With LDA, we obtain for the neutral Vac$_{\mathrm{Ge}}$ defect (5-fold site) in a sheet of ordered GeS$_{0.5}$Se$_{0.5}$ (36-site supercell) a work function φ of 4.95 eV.
With PBEsol, we obtain for KLaZrTiO$_{6}$ in I$\bar{4}$, no. 82 (remark: doubtful) a m$_{e}$* of 1.46 m₀.